Zr(NMe2)4 adsorbed on hydroxylated anatase TiO2(001), with 4.7 terminal OH per nm², coverage 0.78 per nm², intact by r2SCAN+rVV10 (remark: the real surface's reconstruction is left out; at best metastable, as a reacted form is lower in r2SCAN+rVV10) -> shortest bond from adsorbate Zr to surface O 2.19 Å, shortest bond from adsorbate N to surface Ti 2.12 Å, largest change in Zr-N bond length on adsorption 0.182 Å, largest change in C-N bond length on adsorption 0.030 Å, largest change in C-H bond length on adsorption -0.011 Å
ZrCp(NMe2)3 adsorbed on bare α-Al2O3(0001), 0.73 intact molecules per nm² by r2SCAN+rVV10 (remark: partly dissociated, with a bond stretched by over 18%; at best metastable, as a reacted form is lower in r2SCAN+rVV10) -> shortest bond from adsorbate Zr to surface O 2.11 Å, shortest bond from adsorbate C to surface Al 2.13 Å, shortest bond from adsorbate N to surface Al 1.91 Å, largest change in Zr-C bond length on adsorption 1.832 Å, largest change in Zr-N bond length on adsorption 0.377 Å, largest change in C-C bond length on adsorption 0.050 Å
ZrCl4 on O-precovered Ir(111) (quarter monolayer, fcc hollows, 2×2 periodicity), 0.98 intact molecules per nm² by vdW-DF2 -> shortest bond from adsorbate Zr to surface O 2.16 Å
ZrCl4 adsorbed on Si(100)-(2×1), with one OH and one H on each dimer, and every OH on the same side of the row, coverage 0.85 per nm², intact by r2SCAN+rVV10 -> shortest bond from adsorbate Zr to surface O 2.39 Å, largest change in Zr-Cl bond length on adsorption 0.079 Å